{"formula": "Zn11InGa", "sg": "C2/m", "xc": "r2SCAN", "CIELAB lightness L*": 94, "a* coordinate in CIELAB color space": 0.00, "CIELAB b*": 0.00, "C* value in CIELAB color space": 1}
{"formula": "CdAu2F8", "sg": "P4/mcc", "xc": "r2SCAN shifted to the HSE06 gap", "ordinary refractive index at 589 nm": 1.65, "index of refraction along c at a wavelength of 589 nm": 1.76}